- La2Pd3AuSb4 (C222), As substituting for Sb (site 2 of 3), 1 in 12: PET-OMat-S (machine-learned potential) energy of substitution -0.08 eV
- FeCo$_{3}$Ni$_{8}$ (P$\bar{3}$1m): PET-OMat-S (machine-learned potential) ΔH$_{f}$ -0.02 eV per atom
- titanite-type CaGe$_{2}$O$_{5}$ (C2/c), substitutional vanadium impurity at the Ca site, 1/4 substitution: r²SCAN+D3(BJ)-ATM energy of substitution 3.58 eV
- Ti$_{2}$VSi$_{6}$(001) surface (C222), film 6.5 angstroms in thickness: PBEsol specific surface energy 2.11 J/m²
- NaAgF6 (R-3), neutral F vacancy, 32-atom cell: r2SCAN net magnetic moment of the simulation cell (spin only) 1 μ_B, maximum local spin moment 0.451 μ_B
- Hf$_{3}$Sn$_{2}$S$_{2}$Se$_{8}$ (P$\bar{3}$m1), $\mathrm{Ga_{Sn}}$ center, 1/6 substitution: r²SCAN+D3(BJ) (remark: doubtful: the moment doesn't fit the electron count, so bands are partly filled on this k-mesh) net magnetic moment of the simulation cell (spin only) 0.594 μ_B, maximum local spin moment 0.159 μ_B
- La$_{6}$In$_{2}$CN (Fm$\bar{3}$m): PBEsol cell volume per atom 26.9 Å3/atom
- NbPt3, (100) film, about 9 Å thick, with Au for the outermost Pt: PBEsol computed E$_{gap}$ 0.00 eV
- Au$_{3}$Ag$_{6}$In$_{2}$, (001) film, roughly 10 angstroms thick, using the ordered phase's crystallographic axes, outermost silver atoms replaced by bismuth: PBEsol (remark: doubtful) workfunction 3.87 eV
- ordered Ta$_{1.5}$Nb$_{0.5}$TiC$_{3}$ (P3m1), neutral $\mathrm{V_{C}}$ center (site 2 of 6), simulation box of 48 atoms: PBEsol DOS near E$_{F}$ (about ±0.4 eV) 0.317 states/eV per atom
- Mg4ZnSSe4 (P1): PET-MAD-S 1.6 (machine-learned potential) ΔH$_{f}$ -1.38 eV per atom
- Mn$_{7}$P$_{4}$ (P$\bar{6}$m2): PBEsol cell volume per atom 11.4 Å3/atom
- In$_{7}$P$_{3}$As$_{4}$ (R3m), neutral $\mathrm{V_{P}}$ center (site 1 of 3), 42-atom cell, μ$_{i}$ = μ$_{i}$(pure element): MACE-MPA-0 (machine-learned potential) ΔE$_{f}$ 1.90 eV
- Sc$_{6}$Te$_{2}$Se (C2/m), neutral $\mathrm{V_{Sc}}$ center (next to 2 Se), 27-atom cell, μ$_{i}$ = μ$_{i}$(pure element): WC (remark: doubtful: it includes the strain energy of another functional's geometry) ΔE$_{f}$ 0.95 eV
- γ-Sr$_{2}$GeSe$_{4}$, $\mathrm{I_{Se}}$ center (3-fold site), 1/16 substitution: HSE06 lattice parameter along the a axis 10.75 Å, b-axis length 10.66 Å, lattice parameter c 7.449 Å, average distance from the dopant atom to the nearest neighboring atom 3.073 Å, atomic volume change ΔΩ/Ω$_{0}$ 3.109 %
- NaAgMnTe$_{2}$ (P3m1): r2SCAN (remark: not the ground state) maximum local spin moment 4.540 μ_B
- BaHBr$_{2}$ (Pm): PET-OMAD-S+D3(BJ) (machine-learned potential) VRH shear modulus G 7.22 GPa, aggregate Young's modulus Y (VRH) 19.57 GPa, ν$_{H}$ 0.355, longitudinal wave velocity of the polycrystalline aggregate 2.671 km/s, shear sound speed (polycrystalline) 1.268 km/s, Debye characteristic temperature from elastic data 140.6 K
- BaLaNiBiO$_{6}$ (Cm), $\mathrm{Mo_{Bi}}$ center, 1/4 substitution: PBEsol+U (remark: doubtful: the moment doesn't fit the electron count, so bands are partly filled on this k-mesh) net magnetic moment of the simulation cell (spin only) 7.132 μ_B, maximum local spin moment 1.689 μ_B
- Ti$_{3}$Cu$_{4}$Ge$_{2}$(10$\bar{1}$0) surface (P$\bar{6}$2m), film 5.3 angstroms in thickness: r²SCAN+rVV10 DOS near E$_{F}$ (about ±0.2 eV) 0.917 states/eV per atom
- rutile-type silicon dioxide: PBEsol static relative permittivity 10.6; vs lab value: SiO2 (amorphous): static permittivity = 3.78 (298 K)
- SrNiF6 (R-3m), (11-20) surface, 3.6 Å film: HISS CBM depth below vacuum 6.41 eV
- ordered CdSnP$_{1.5}$As$_{0.5}$ (C2): PBEsol VRH shear modulus G 28.50 GPa, aggregate Young's modulus Y (VRH) 74.14 GPa, highest Γ-point phonon frequency of the simulation cell 330.7 cm^-1, ν$_{H}$ 0.301, longitudinal wave velocity of the polycrystalline aggregate 4.441 km/s, shear sound speed (polycrystalline) 2.371 km/s
- Mg$_{4}$La$_{2}$PtAg(010) surface (Amm2), film 11.0 angstroms in thickness: r2SCAN specific surface energy 0.98 J/m²
- CoAg$_{3}$TiAl$_{3}$ (P2): PBEsol (remark: doubtful: the cell and its end members may not have kept one structure) enthalpy of mixing ΔH$_{mix}$ from the C222 end members CoAg$_{3}$Al$_{4}$ and CoAg$_{3}$Ti$_{4}$ -25.81 meV/atom